First-principles data

Compound & Space group & Case & Method & Result & measured \\
\hline
tetragonal SbZn2Zr & I-4m2, tetragonal & - & DFT (PBEsol) & unit-cell parameter a 3.976 Å; lattice parameter c 9.173 Å; theoretical density 7.873 g/cm³; average nearest-neighbor distance ⟨d_NN⟩ 2.811 Å & - \\
tetragonal BInLi2S4 & I-4, tetragonal & - & DFT (PBEsol) & unit-cell parameter a 5.525 Å; lattice parameter c 9.741 Å; theoretical density 2.991 g/cm³; average nearest-neighbor distance ⟨d_NN⟩ 2.127 Å & - \\
tetragonal As2CuIrLa2O2 & P-4m2, tetragonal & - & DFT (r2SCAN) & unit-cell parameter a 4.146 Å; lattice parameter c 8.490 Å; theoretical density 8.139 g/cm³; average nearest-neighbor distance ⟨d_NN⟩ 2.415 Å; shortest Ir–X distance (X in the first shell) 2.441 Å; longest Ir–neighbour distance in the first coordination sphere 2.441 Å & - \\
monoclinic ordered In0.4Ga0.6P0.8As0.2 & Cm, monoclinic & at a pressure of 6 GPa & hybrid DFT (HSE06) & unit-cell parameter a 12.99 Å; unit cell dimension b 3.906 Å; lattice parameter c 9.630 Å; theoretical density 4.966 g/cm³; average nearest-neighbor distance ⟨d_NN⟩ 2.361 Å; shortest Ga–X distance (X in the first shell) 2.307 Å & - \\
monoclinic Ge2LuO7Y & C2, monoclinic & - & DFT (r2SCAN) & unit-cell parameter a 6.948 Å; unit cell dimension b 9.071 Å; lattice parameter c 4.948 Å; theoretical density 5.676 g/cm³; average nearest-neighbor distance ⟨d_NN⟩ 1.837 Å; lattice parameter β (conventional cell) 102.1 deg & - \\
monoclinic S2Se2Sn2Te2Ti & C2/m, monoclinic & - & r2SCAN+D3(BJ) & unit-cell parameter a 14.24 Å; unit cell dimension b 3.701 Å; lattice parameter c 9.482 Å; theoretical density 5.297 g/cm³; average nearest-neighbor distance ⟨d_NN⟩ 2.619 Å; lattice parameter β (conventional cell) 106.9 deg & - \\
rhombohedral Co2NiSi2 & R3m, rhombohedral & - & DFT (PBEsol) & unit-cell parameter a 3.782 Å; lattice parameter c 12.78 Å; theoretical density 7.327 g/cm³; average nearest-neighbor distance ⟨d_NN⟩ 2.291 Å & - \\
chalcopyrite CuGaS2 & I-42d & - & hybrid DFT (HSE06) & unit-cell parameter a 5.360 Å; lattice parameter c 10.52 Å; theoretical density 4.338 g/cm³; average nearest-neighbor distance ⟨d_NN⟩ 2.298 Å; shortest Cu–X distance (X in the first shell) 2.324 Å; longest Cu–neighbour distance in the first coordination sphere 2.324 Å & a = 5.35 Å (chalcopyrite, 300 K), density 4.36 g/cm³ (gallite) \\